DFT results

Crystal, Symmetry, Case, Functional, Remark, Formation energy [eV]
Mg3 N1 Zn1, "R-3m, No. 166", "Va_N×, 40 atoms per supercell, pure elements as reference", PET-OMAD-S (machine-learned potential), -, 1.3
AlB2-type niobium diboride, -, "N_i×, supercell size: 24 atoms, chemical potential limit: Nb-rich", AM05, doubtful: it includes the strain energy of another functional's geometry, 4.2
Ag1 Al1 Rh1 Ru1, "F-43m, No. 216", "Va_Ru×, 32 atoms per supercell, pure elements as reference", PBE, -, -0.7
GaAl2P2As, Imm2, "neutral O interstitial, 30-atom cell, from the pure elements", MACE-MPA-0 (machine-learned potential), -, -2.1